Simulation summary

compound & symmetry & case & theory & remark & result \\
\hline
C6H15NO8 & P21 & (101) surface, ending in H (out of 3 H) over HO, H, O, 2 H (out of 3 H) and N, from the bulk band edges & HSE06 & - & electron affinity 1.46 eV \\
monoclinic gallium oxide & - & gallium-site germanium neighboring gallium-site zirconium & HSE06 & - & binding energy (positive if they attract) (Fermi level at the host's own trapped hole's level) -0.32 eV; binding energy (positive if they attract) (Fermi level at mid-gap) -0.32 eV; binding energy (positive if they attract) (Fermi level at the conduction band's bottom) -0.32 eV; binding energy (positive if they attract) (between neutral defects) -0.32 eV \\
alpha-tin monoxide & P4/nmm, #129 & In in dilute solid solution & r2SCAN+rVV10 & it replaces Sn; with a chemical potential of 0.0 eV for the replaced atom & heat of solution from its element 0.07 eV \\
Cd3(BO3)2 & Pnnm & (001) surface, ending in Cd over 2 O & r²SCAN & - & tensile surface stress averaged over directions -0.4 N/m \\
Sr2MgRhO6 & I4/m & (110) surface, ending in Sr2O2 over O, from the bulk band edges & HSE06 & - & electron affinity 4.21 eV \\
Zr$_2$NiPAs & P6$_3$/mmc, #194 & random solid solution & r²SCAN & - & volume 16.8 Å³ per atom \\
(10-1)-oriented NbBaF7 surface & No. 11 & terminated by F over 2 F, from the bulk band edges & HSE06 & - & electron affinity 3.89 eV \\
CsCl-type LaHg & Pm-3m & (110) surface, ending in LaHg over LaHg & r²SCAN & - & tensile surface stress averaged over directions 1.5 N/m \\